Within DFT-PBE, Mn4O3S3 (R32, no. 155) is found to have a magnetic moment per atom of 0.00 μ_B/atom.
TiZrHf2O8 (Amm2, no. 38) was studied in DFT-PBEsol, where its a equals 3.523 angstrom, its unit-cell edge length b equals 7.032 angstrom, its c-axis lattice parameter equals 10.29 angstrom, its ρ_calc equals 8.130 g/cm^3 and its ⟨dNN⟩ equals 2.001 angstrom.
trizinc diarsenide (Pn-3m, no. 224) was studied in DFT-PBE (remark: doubtful), where its density of states within about 0.2 eV of the Fermi energy equals 0.165 states/eV per atom.
Within DFT-PBEsol, In3NPAs (P3m1) (remark: doubtful: it includes the strain energy of another functional's geometry) is found to have a formation energy of 0.03 eV/atom.
Within MACE-MPA-0 (machine-learned potential), TaNb3C4 (Cmmm) (-1% biaxial strain in the (001) plane) is found to have a strain energy per atom of 4.637 meV atom⁻¹ and an average in-plane normal stress (+ tensile, − compressive) of -6.629 GPa.
Within PET-OMat-S (machine-learned potential), Cd7Se2Te5 (R3m, no. 160) is found to have a formation energy of -0.50 eV/atom.
Within DFT-PBEsol, MgTe (Fm-3m) is found to have a calculated band gap of 0.43 eV. In the lab, MgTe (phase not stated) shows a band gap of 3.6 eV.
Within DFT-PBEsol, Ga6P5As (P3m1) (+2.25% shear strain between [0001] and [1-100]) is found to have a strain energy per atom of 1.327 meV atom⁻¹ and a shearing stress of 0.920 GPa.
Within DFT (LDA), NbTaZrN3 (Imm2, no. 44) (+2.4% (001) biaxial strain, out-of-plane dimension fixed) is found to have a density of states within about 0.2 eV of the Fermi energy of 0.423 states/eV per atom, a strain energy per atom of 27.33 meV atom⁻¹ and an average in-plane normal stress (+ tensile, − compressive) of 16.23 GPa.
Within DFT-PBEsol, InAlYN3 (P3m1, no. 156) is found to have a harmonic mean of the directional hole effective masses of 0.711 mₑ, a Hill shear modulus of 93.93 GPa, a Hill Young's modulus EH of 242.1 GPa, a single-crystal elastic constant C11 of 330.4 GPa and a single-crystal elastic constant C12 of 142.1 GPa.
BiSnBr (P3m1, no. 156) was studied in r2SCAN+D3(BJ), where its formation energy equals -0.18 eV/atom.
MgZnO2 (R3m) was studied in DFT-PBE, where its a equals 3.270 angstrom, its c-axis lattice parameter equals 15.91 angstrom, its ρ_calc equals 4.114 g/cm^3, its ⟨dNN⟩ equals 1.991 angstrom, its smallest first-neighbour distance of zinc equals 2.001 angstrom and its maximum first-shell Zn–neighbour separation r_max equals 2.012 angstrom.
rutile VO2 (P42/mnm) (+2% uniaxial strain along [001], other dimensions held) was studied in PW91, where its calculated band gap equals 0.00 eV. As measured, unstrained VO2 (monoclinic M) has a band gap of 0.7 eV (approximate, insulating low-temperature phase).
PbTi2SnO6 (P4/mmm) (at 4.5 GPa) was studied in TPSS (remark: doubtful), where its electron effective mass m* equals 0.65 mₑ.
orthorhombic sodium borofluoride (+2.4% shear, axes [010] and [001]) was studied in DFT-PBEsol, where its lowest Γ-point phonon frequency excluding acoustic modes (imaginary reported as negative) equals 41.44 cm^-1, its mean clamped-ion dielectric constant equals 1.781 and its mean long-wavelength refractive index equals 1.335. In experiments on unstrained NaBF4 (orthorhombic, Cmcm), the refractive index is 1.3012 (at 589 nm, middle principal value).
Within DFT-PBE, manganous sulfide (P6_3/mmc, no. 194) (under 2 GPa) is found to have a density of states within about 0.2 eV of the Fermi energy of 0.673 states/eV per atom, a Fermi velocity averaged over the Fermi surface of 3.486 10⁵ m/s, a spin polarization near EF of -18.64 % and a highest spin magnetic moment among all atomic sites of 2.088 Bohr magnetons. Experimentally, MnS (α, Fm-3m) at ambient pressure has an ordered moment of 5 μB (for Mn, low temperature, neutron diffraction).